First-principles data

Formula & Space group & Case & Functional & Remark & Result \\
\hline
TaCl on the Al-terminated (110) surface of Al$_3$Ta precovered with 2.9 I/nm² & - & lateral cell area: 1.4 nm² & rev-vdW-DF2 & this method missed its lab check on clean surfaces; an adsorbed state may be short-lived & formation energy relative to Ta(s), HCl(g) and H$_2$(g) -0.71 eV; change in adsorption energy relative to the clean surface (positive = weaker binding) -0.52 eV \\
elementary step CH$_3$CH$_2$I(ad) → CH$_2$CH$_2$I(ad) + H(ad) on acac-modified Rh(111) (ligand density 1.9 nm⁻²) & - & 1.57 nm² cell, acac: acetylacetonate & optB88-vdW//rev-vdW-DF2 & the same calculation in rev-vdW-DF2 missed its lab check on clean surfaces' barriers; the clean surface's cell may differ in width & ΔΔE_TS (covered − clean, each vs. gas phase) 0.96 eV \\
gas-phase dissociative electron attachment e⁻ + CrCp(CO)(NO) → CrCp(NO)⁻ + CO & - & - & r2SCAN-D4//ωB97X-D3(BJ) & not checked against measurements & thermodynamic threshold (T = 0 K) 0.37 eV \\
CCH$_2$CCHCHCC adsorbed on the Ir (100) facet & - & - & r2SCAN+rVV10//rev-vdW-DF2 & the same calculation in rev-vdW-DF2 missed its lab check & formation energy relative to CH$_4$(g) and H$_2$(g) 6.54 eV \\
sinoite (Si$_2$N$_2$O) & - & diffusion of interstitial Co, path: the lowest for long-range travel along one line, charge +1 & HSE06 hybrid DFT & not checked against measurements & migration barrier 0.26 eV \\
beta-Si3N4 & P63/m & Hf on Si's site next to interstitial O, charge -1, spin 1/2, about C1 symmetry, nucleus: N with 2 Si at 1.68 to 1.69 Å and 1 Hf at 2.02 Å, 2.63 Å from the atom with the most spin & HSE06 hybrid DFT & this charge is never the stable one & isotropic ¹⁴N hfcc 0.84 MHz; dipolar hyperfine coupling T of ¹⁴N (A∥ = A$_{iso}$ + 2T) 0.64 MHz; ¹⁴N NQCC 1.77 MHz; η$_{EFG}$ 0.29; local spin population from Voronoi analysis 0.007 electrons; integrated p spin density inside the atomic PAW sphere 0.005 electrons \\
perovskite SrZrO3 with 2 N for O and 1 O vacancy in 8 formula units & - & lowest arrangement found, stress-free, space group P1, pseudocubic axes a ≤ b ≤ c & r2SCAN+rVV10 & not checked against measurements; includes local shifts around the defects & average a-axis polar displacement of zirconium atoms 0.008 Å; mean Zr polar displacement ⟨u$_b$⟩ 0.005 Å; mean polar displacement Δ_Zr along c 0.017 Å \\
the reaction Al(N(CH3)2)2(CH3O)* → Al(N(CH3)2)2* + CH3O* on Al-terminated D023-ZrAl3(110) & - & - & RPBE//rev-vdW-DF2 & - & intrinsic activation energy of the surface step, from the adsorbed reactant 0.63 eV; transition-state energy relative to the gas-phase reactant -1.14 eV \\
ZnO & - & Na$_{Zn}$-Li$_{Zn}$ complex, charge -1, spin 1/2, about C1 symmetry, nucleus: Zn with 4 O at 1.95 to 1.99 Å, 4.7 Å from the atom with the most spin & HSE06 hybrid DFT & the isotropic part lacks core polarization & isotropic part of the zinc-67 hyperfine coupling -2.15 MHz; ⁶⁷Zn anisotropic hyperfine constant b (A∥ = a + 2b) 0.77 MHz \\
polar orthorhombic (Pca21) ZrO2 with Ba on 3.12% of the cation sites and W on 3.12% of the cation sites & - & stress-free, one quasi-random Zr30BaWO64 cell, uniform polarization reversal through the tetragonal structure & r2SCAN+rVV10 & not checked against measurements & ferroelectric switching barrier 29.6 meV per formula unit; E$_{reversed}$ − E$_{initial}$ (dopants fixed in place) -11.8 meV per formula unit; spontaneous polarization P$_s$ (half the switched charge along c) 52.1 μC/cm2 \\
the reaction SiH2Cl2* → SiH2Cl* + Cl* on Si-terminated Mo3Si(110) precovered with 5.9 I per nm² & - & 1.35 nm² cell & optB88-vdW//rev-vdW-DF2 & not checked against measurements; an adsorbed state may be short-lived & reaction energy E$_{rxn}$, non-interacting separate adsorbates 1.43 eV \\
gas-phase Ni(acac)2 + HI → Ni(acac)I + Hacac & - & Hacac: acetylacetone (enol), acac: acetylacetonate & r2SCAN-D4//ωB97X-D3(BJ) (ωB97X-V for some structures) & the same calculation in ωB97M-V missed its lab check on activation energies; the saddle lies below the separated products; a ground state's spin is unsure & enthalpy of activation at 298 K (triplet pathway, from separated reactants) -25.1 kJ mol⁻¹ \\
O interstitial in amorphous In-Ga-O (In:Ga = 3:1) & - & mean over sites, E$_F$ = E$_{CBM}$, vs. ½O$_2$ & HSE06 (relaxed in HSE06) & a learned potential made the glass; not checked against measurements, and a related check on crystals missed & E$_{form}$, charge state -2 -0.40 eV \\
hydroxylated rutile SnO$_2$ (110) surface with terminal and bridging OH densities of 4.7 and 4.7 nm⁻² respectively & - & reaction O-H* + O-SnMe(NMe2)2* → (O)2SnMe(NMe2)* + HNMe2 (later ligand exchange; following O-H* + SnMe(NMe2)3 → O-SnMe(NMe2)2* + HNMe2; the grafted Sn is bonded to one O and one OH of the surface), lateral cell area of 1.29 nm² & r2SCAN+rVV10 & other bonds change too; sensitive to the slab's thickness & ZPE(separated products) − ZPE(initial state) 0.08 eV \\
YAl3N4 & Cm & Sr on Y's site, an ordered alloy, with the pure elements as reservoirs & r2SCAN with HSE06 band edges & not checked against measurements & defect formation energy with E$_F$ halfway between the VBM and CBM 3.90 eV; favoured charge state with the Fermi energy at the middle of the band gap -1 e \\
T-phase (P4mm) PbZr$_{0.5}$Ti$_{0.5}$O$_3$ (001) layer between two grounded V (001) contacts & - & 17 cation planes thick, ending in PbO, ordered alloy, bcc V strained to fit the film, single domain, planes counted from the interface that the polarization points away from & r2SCAN+rVV10 & not checked against measurements; the electrode is strained by up to 5.3%; an interface reacted & layer-projected DOS at the Fermi energy, cation layer 13 0.00065 per eV per cation; layer-projected DOS at the Fermi energy, cation layer 14 0.0015 per eV per cation; layer-projected DOS at the Fermi energy, cation layer 15 0.017 per eV per cation; layer-projected DOS at the Fermi energy, cation layer 16 0.043 per eV per cation; layer-projected DOS at the Fermi energy, cation layer 17 0.30 per eV per cation \\